At the r²SCAN+rVV10 level, the ligand transfer F* + GaCl3 → Cl* + GaFCl2, which hands Cl to the added Al atom (originally bonded to 5 F) on α-AlF3(01-12) with a single AlF3 ad-unit (cell area 1.92 nm²) shows a new chlorine–aluminum bond length in the product of 2.06 Å.
According to r²SCAN+rVV10, the ligand transfer F* + NbCl5 → Cl* + NbFCl4, which hands Cl to a top Al atom (originally bonded to 3 O and 3 F) on fluorinated α-Al2O3(0001), with 15.3 F per nm² (1.37 nm² cell) (remark: a surface atom is also pulled from its site; the product has a lower form) has a new chlorine–aluminum bond length in the product of 2.05 Å.